| Formula | Functional | Remark | Distance to the nearest Pt atom (at the easiest hop's saddle) [Å] | Height above the clean surface's outermost atom (at the easiest hop's saddle) [Å] | Bader charge (at the easiest hop's saddle) [e] | Magnitude of its Hirshfeld spin moment (at the easiest hop's saddle) [μB] |
|---|---|---|---|---|---|---|
| lone platinum adatom on Pt(111) | r2SCAN+rVV10 | the program warned about an electronic state | 2.49 | 1.88 | -0.03 | 0.00 |